cadmium silicon phosphide (I-42d) by r2SCAN+rVV10 => elastic shear modulus 42 GPa, Young's modulus 109 GPa
SnScNaO4 (Pmc21) by DFT (r2SCAN) => elastic shear modulus 72 GPa, Young's modulus 182 GPa